Simulation summary

Crystal, Symmetry, Case, Functional, Remark, Surface energy [J/m²]
Ba4PtO6, R-3c, (01-12) surface, DFT-r2SCAN, -, 0.90
Ag3NSeO3, R3c, (10-14) surface, DFT-r2SCAN, may be polar, 0.61
rhombohedral InSbTe2, "R3m, #160", (0001) face, DFT-r2SCAN, -, 0.12
orthorhombic CoY3O6, "Cmc2_1, #36", (131) face, DFT-r2SCAN, may be polar, 1.18
CaLaMgTaO6, P21, (10-2) surface, DFT-r2SCAN, -, 1.44
theta-dinickel silicide, "P6_3/mmc, #194", "(10-13) face, no spin", DFT-r2SCAN, -, 1.99
trigonal Co4Fe3Ge2, "P-3m1, #164", (11-20) face, DFT-r2SCAN, -, 1.98
hexagonal calcium hexaaluminate, "P6_3/mmc, #194", (0001) face, r²SCAN+rVV10, may be polar, 2.04
tetragonal SrLiN, "P4_2/mmc, #131", (201) face, r²SCAN+rVV10, -, 0.95
Hg2CdZnS4, I-42m, (110) surface, r²SCAN+rVV10, -, 0.50
hexagonal Rh3W, "P6_3/mmc, #194", (30-31) face, DFT-r2SCAN, -, 2.82
rhombohedral Zr3N2, "R-3c, #167", (10-14) face, r²SCAN+rVV10, -, 2.51